Calculated properties

| compound | symmetry | system | functional | remark | result |
|---|---|---|---|---|---|
| NiCuTe(110) slab | No. 216 | 4.1 Å film | r²SCAN | - | mean density of states in a window of roughly ±0.2 eV centred on E_F 1.083 states/eV per atom |
| Sc3RuAg2 | P4/mmm | neutral Ru vacancy, 24-atom cell | r²SCAN | - | mean radial shift ⟨Δr⟩ of the defect's first neighbours (negative if inward) 0.021 Å; maximum host-atom displacement 0.049 Å |
| PbCdSn2Se4 | No. 10 | substitutional bromine impurity at the selenium site (BrSe) (next to 1 Cd, 2 Pb and 3 Sn), 1 in 16 | r2SCAN+SOC | doubtful: it includes the strain energy of another functional's geometry | substitution energy E_sub 0.02 eV |
| Ti2FeRh5B2 | P4/mbm | Cu substituting for Rh (14-fold site), 1 in 20 | r²SCAN | - | substitution energy E_sub 1.32 eV |
| Ti5In2Sn(100) slab | No. 139 | 8.3 Å film | DFT-LDA | - | mean density of states in a window of roughly ±0.2 eV centred on E_F 1.241 states/eV per atom |
| MgV2ZrO6 | R3 | neutral O vacancy (site 2 of 2), 40-atom cell, from the pure elements | r2SCAN+rVV10 | - | defect formation energy 6.16 eV |
| Ta6MoC7 | No. 12 | substitutional scandium impurity at the tantalum site (ScTa) (site 1 of 3), 1 in 18 | GGA-PBEsol | - | substitution energy E_sub -0.83 eV |
| SrCuMnGe2 | I-4m2 | (100) surface, 6.3 Å film | HISS | - | magnetic moment per atom 0.76 μ_B/atom |
| LaY2Ag6Al6 | No. 69 | - | r²SCAN | - | mean density of states in a window of roughly ±0.4 eV centred on E_F 0.475 states/eV per atom; formation energy referenced to the I4/mmm phases of YAg2Al2 and LaAg2Al2 0.404 meV per atom |
| half-Heusler TiPtGe | F-43m | Cr substituting for Ti, 25% Cr | HSE | - | total magnetization of the cell 2 μ_B; maximum atom-resolved spin moment 3.261 μ_B |
| Ba3In2As3P | No. 8 | - | DFT-LDA | - | mean density of states in a window of roughly ±0.4 eV centred on E_F 0.113 states/eV per atom |
| NaLaC2O6 | Pmc21 | B substituting for C (site 1 of 2), 1 in 8 | AM05 | doubtful | total magnetization of the cell 0.087 μ_B; maximum atom-resolved spin moment 0.012 μ_B |